{"formula": "Ge (germanium)", "sg": "Fd-3m", "case": "undissociated screw dislocation, b = 1/2⟨110⟩, line direction ⟨110⟩, lowest-energy core found, periodic dislocation dipole, core separation 20 Å", "xc": "r2SCAN meta-GGA", "remark": "not checked against measurements; the cell has little or no gap, so it may not be converged", "smallest Ge-Ge bond distance in the core region [Å]": 2.38, "maximum Ge–Ge bond length at the dislocation core [Å]": 2.60}